First-principles data

In5AlAs2P2Sb2 [Pm, no. 6]
functional: SG4
alloy formation enthalpy from the Pm parent compounds In5AlP4Sb2 and In5AlAs4Sb2: 2.296 meV atom⁻¹